{"compound": "hafnium (Hf)", "space_group": "P6_3/mmc", "system": "substitutional scandium dopant (Sc_Hf)", "method": "DFT-r2SCAN", "atomic magnetic moment of scandium [μ_B]": 0, "relaxation volume [Å³]": 1.0, "nearest Sc–Hf separation [Å]": 3.14}